DFT results

TiTa7 (space group P4/mmm) was studied in EAM (force field), where its lowest optical phonon frequency at Γ (imaginary shown as negative) equals 76.48 cm^-1.
cassiterite (stannic oxide) ([001] axis strained uniaxially by -2%) was studied in vdW-DF3-opt1, where its computed smallest valence-to-conduction band gap at the same k-point equals 1.079 eV. As measured, unstrained SnO2 (P42/mnm) has a band gap of 3.5 eV (approximate).
AlB3P2Sb2 (space group Cmm2) (3 GPa) was studied in r2SCAN, where its lowest optical phonon frequency at Γ (imaginary shown as negative) equals 108.7 cm^-1.
Within vdW-DF-C09, CuPdLaCa (space group F-43m) is found to have an atomic volume of 22.0 Å³/atom.
La4S2TeSeH4 (space group C2/m) was studied in optPBE-vdW, where its E_f equals -1.60 eV atom⁻¹.
Within r2SCAN, PtHfSi (space group F-43m) is found to have an average electron effective mass of 1.06 m₀.
beta-gallium(II) selenide (space group P6_3/mmc) (0.5 GPa) was studied in r2SCAN+D3(BJ), where its (V − V0)/V0 equals -1.469 %.
Sn2In3GeSb3 (space group R3) was studied in r2SCAN, where its computed energy gap equals 0.00 eV.
Within r2SCAN, V6Nb (space group R-3) (remark: without LO-TO splitting) is found to have a maximum zone-center phonon frequency (no LO-TO splitting) of 256 cm^-1.
Within PET-MAD-S 1.6+D3(BJ) (machine-learned potential), SrOBr (space group C2/m) is found to have a lowest optical phonon frequency at Γ (imaginary shown as negative) of 62.38 cm^-1.
Ba2SrCa (space group F-43m) was studied in r2SCAN (remark: doubtful), where its electron-phonon resistivity at 300 K equals 67.4 micro-ohm cm.
ZrRu6Si4 (space group P-6m2) was studied in BEEF-vdW, where its E_f equals -0.56 eV atom⁻¹.
Within PBEsol, SnTaCu (space group P6_3/mmc) is found to have a near-Fermi-level density of states (DOS, window half-width ≈ 0.2 eV) of 0.807 states/eV per atom, a G_Hill of 27.23 GPa, a Young's modulus E in the Hill approximation of 77.37 GPa, a Drude ħω_p (rms average over x, y and z) of 3.887 eV, an ab-plane unscreened plasma frequency of 3.450 eV and a c-axis Drude plasma frequency of 4.639 eV.
ordered K2Se0.5Te0.5 (space group P4/mmm) was studied in PET-MAD-S 1.6 (machine-learned potential), where its G_Hill equals 7.68 GPa, its Young's modulus E in the Hill approximation equals 19.79 GPa, its C11 equals 25.46 GPa, its C12 equals 11.42 GPa, its C13 equals 9.66 GPa and its C33 equals 27.86 GPa.
Within PBEsol, Ag5Rh (space group P4/mmm) is found to have a transverse sound velocity vt of the polycrystalline aggregate of 1.966 km/s and a Debye temperature from elastic constants of 261.1 K.
Within MS0, Mg2AsCl (space group P4/mmm) is found to have an E_f of -0.97 eV atom⁻¹.
Within HSE06, MoTi5 (space group Cmmm) (constrained to the V5Mo lattice) is found to have a near-Fermi-level density of states (DOS, window half-width ≈ 0.2 eV) of 0.885 states/eV per atom.
Ca3GeO5 (space group P-43m) was studied in r2SCAN, where its E_f equals -2.77 eV atom⁻¹.
InTaO2 (space group R-3m) was studied in MS-B86bl, where its near-Fermi-level density of states (DOS, window half-width ≈ 0.2 eV) equals 0.432 states/eV per atom and its ⟨vF⟩ equals 6.010 10⁵ m/s.
Within SevenNet-0+D3(BJ) (machine-learned potential), Th3S3H3IBr2 (space group Cm) (remark: doubtful: it relaxed to a cell whose proportions differ from the given one's by over 8%) is found to have an atomic volume of 22.0 Å³/atom.
Within OFR2, VScF6 (space group Fm-3m) is found to have a magnetization M of 0.25 μB per atom.
Within PET-OMat-S (machine-learned potential), ZnPt2CaSr (space group Imm2) is found to have a G_Hill of 30.50 GPa, a Young's modulus E in the Hill approximation of 80.03 GPa, a polycrystalline Poisson's ratio ν (Hill average) of 0.312, a polycrystalline longitudinal elastic wave velocity vl of 3.623 km/s, a transverse sound velocity vt of the polycrystalline aggregate of 1.894 km/s and a Debye temperature from elastic constants of 222.5 K.
Cu3AsSe3S (space group R3m) was studied in revTPSS, where its near-Fermi-level density of states (DOS, window half-width ≈ 0.2 eV) equals 0.387 states/eV per atom.
Within HSE06+D3(BJ), ordered In0.75Ga0.25Se0.75S0.25 (space group Cm) is found to have a bulk modulus K of 34 GPa.